Q: What does r2SCAN give for Zr-doped Σ5 (310)[001] symmetric tilt grain boundary of bcc Mo (1 solute atom per 0.78 nm²) (remark: this method missed its lab check)?
A: The segregation energy from a substitutional site in bulk Mo (negative if bound) (most stable site) is -0.47 eV.